Formula & Symmetry & Case & Functional & Remark & Result \\
\hline
anatase (TiO2) & - & interstitial H atom, Cs-symmetric defect, net charge +1 & HSE06 at r2SCAN's lattice & - & length of the defect's H-O bond 0.972 Å; H...O separation between the hydrogen of the defect and the closest acceptor it points towards 2.101 Å \\
rutile GeO2 & P42/mnm & substitutional Ga on the Ge site paired with an interstitial H atom, q = 0, point group C1 & r2SCAN & - & length of the defect's H-O bond 0.984 Å; H...O separation between the hydrogen of the defect and the closest acceptor it points towards 1.952 Å; net integrated spin magnetization 0 μB \\
m-ZrO2 & - & substitutional Sc on the Zr site paired with an interstitial H atom, q = 0, point group C1 & HSE06 at r2SCAN's lattice & - & length of the defect's H-O bond 0.979 Å; H...O separation between the hydrogen of the defect and the closest acceptor it points towards 1.842 Å \\
HfZrO4 & Pc & substitutional Sc on the Hf site paired with an interstitial H atom, polar o-phase, Hf/Zr on alternating (001) planes, q = +1, defect point group C1 & r2SCAN & - & length of the defect's H-O bond 0.976 Å; H...O separation between the hydrogen of the defect and the closest acceptor it points towards 1.871 Å; net integrated spin magnetization 1 μB \\
HfSiO4 & I41/amd & Al on Si's site next to interstitial H, charge 0, C1 symmetry & RPBE at r2SCAN's lattice & - & length of the defect's H-O bond 0.993 Å; H...O separation between the hydrogen of the defect and the closest acceptor it points towards 1.893 Å \\
alpha-quartz SiO2 & - & substitutional Hf on the Si site paired with an interstitial H atom, q = +1, point group C1 & RPBE at r2SCAN's lattice & further local modes may be missing & length of the defect's H-O bond 0.998 Å; H...O separation between the hydrogen of the defect and the closest acceptor it points towards 1.931 Å \\
beta-Ga2O3 & C2/m & Ga monovacancy paired with an interstitial H atom, charge -2, at a 4-fold site of Ga, 4-fold site of Ga and a 4-fold site of Ga, C1 symmetry & RPBE at r2SCAN's lattice & - & length of the defect's H-O bond 0.978 Å; H...O separation between the hydrogen of the defect and the closest acceptor it points towards 2.023 Å \\
InGaZnO4 & P2/m & interstitial F atom paired with an interstitial H atom, row-ordered Ga/Zn, charge state 0, C1 symmetry & HSE06 at r2SCAN's lattice & - & H-O bond distance at the defect in the 84-site cell with one k-point 0.964 Å; d(H···F) to the closest acceptor faced by the defect H (84-site supercell, 1 k-point) 2.024 Å; F-Ga bond distance at the defect in the 84-site cell with one k-point 1.929 Å \\
monoclinic HfO2 & P21/c & substitutional Sc on the Hf site paired with an interstitial H atom, q = 0, point group C1 & PBEsol at r2SCAN's lattice & - & length of the defect's H-O bond 1.011 Å; H...O separation between the hydrogen of the defect and the closest acceptor it points towards 1.71 Å \\
α-Al2O3 & R-3c & vacancy of Al next to interstitial H, charge -2, C1 symmetry & r2SCAN & - & length of the defect's H-O bond 0.987 Å; H...O separation between the hydrogen of the defect and the closest acceptor it points towards 2.14 Å; net integrated spin magnetization 0 μB \\
bixbyite In2O3 & Ia-3 & substitutional Zn on the In site paired with an interstitial H atom, q = 0, point group C1 & r2SCAN & - & length of the defect's H-O bond 1.007 Å; H...O separation between the hydrogen of the defect and the closest acceptor it points towards 1.626 Å; net integrated spin magnetization 0 μB \\
zincite (ZnO) & - & substitutional Mg on the Zn site paired with an interstitial H atom, Cs-symmetric defect, net charge +1 & r2SCAN & - & length of the defect's H-O bond 0.966 Å; H...O separation between the hydrogen of the defect and the closest acceptor it points towards 2.591 Å; average Mg–O bond length over 4 bonds to the defect Mg 1.962 Å; net integrated spin magnetization 0 μB \\
C-type Y2O3 & - & interstitial H atom, q = +1, point group C1 & HSE06 at r2SCAN's lattice & - & length of the defect's H-O bond 0.985 Å; H...O separation between the hydrogen of the defect and the closest acceptor it points towards 1.891 Å \\
MgO & Fm-3m & vacancy of Mg next to interstitial H, charge -1, C4v symmetry & r2SCAN & - & length of the defect's H-O bond 0.983 Å; H...O separation between the hydrogen of the defect and the closest acceptor it points towards 2.44 Å; net integrated spin magnetization 0 μB \\
rutile SnO2 & - & Sn monovacancy paired with an interstitial H atom, defect charge -3, near-Cs geometry, strictly C1 & PBEsol at r2SCAN's lattice & further local modes may be missing & length of the defect's H-O bond 0.996 Å; H...O separation between the hydrogen of the defect and the closest acceptor it points towards 2.321 Å \\